rhombohedral Ta3W5 [R32, #155] | LDA (remark: doubtful: it includes the strain energy of another functional's geometry) | ΔH_f: 0.06 eV atom⁻¹
orthorhombic Cs4Pd2Te3Se [Cmc21, #36], Cm site ordering, fraction of unlike pairs = 50% | MACE-MPA-0 (machine-learned potential) | ΔH_f: -0.84 eV atom⁻¹
ScHfLuTi5 [Amm2] | mBEEF (remark: doubtful: it includes the strain energy of another functional's geometry) | ΔH_f: 0.09 eV atom⁻¹
hexagonal NaSrSb [P63/mmc, #194] | rSCAN | ΔH_f: -0.93 eV atom⁻¹
trigonal BaMgAg2V2O8 [P-3, #147] | PBEsol | ΔH_f: -2.20 eV atom⁻¹
monoclinic RuWO5 [C2/c, #15] | LDA (remark: doubtful: it includes the strain energy of another functional's geometry) | ΔH_f: -1.65 eV atom⁻¹
orthorhombic Cs2Cu2ZrTe4 [C222, #21] | r2SCAN | ΔH_f: -0.92 eV atom⁻¹
tetragonal AlGeTaO6 [P42nm, #102] | r2SCAN | ΔH_f: -2.75 eV atom⁻¹
trigonal Sc4Sb2GeP [P-3m1, #164] | PBEsol | ΔH_f: -1.04 eV atom⁻¹
trigonal NiGe4 [P3121, #152] | BEEF-vdW (remark: doubtful: it includes the strain energy of another functional's geometry) | ΔH_f: 0.06 eV atom⁻¹
hexagonal Ga2GeN [P63/mmc, #194] | r2SCAN | ΔH_f: 0.22 eV atom⁻¹
orthorhombic PbSn2ZnTe4 [Pmm2, #25] | r2SCAN | ΔH_f: -0.28 eV atom⁻¹
Ba3PbW2O6F8 [P1] | LDA (remark: doubtful: it includes the strain energy of another functional's geometry) | ΔH_f: -3.31 eV atom⁻¹
triclinic C8H6CrSe4 [P-1, #2] | rVV10 | ΔH_f: 0.38 eV atom⁻¹
tetragonal LaIrCoSi2 [I-4m2, #119] | PBEsol | ΔH_f: -0.93 eV atom⁻¹
tetragonal BeIn2SiN4 [I-42m, #121] | LDA (remark: doubtful: it includes the strain energy of another functional's geometry) | ΔH_f: -0.68 eV atom⁻¹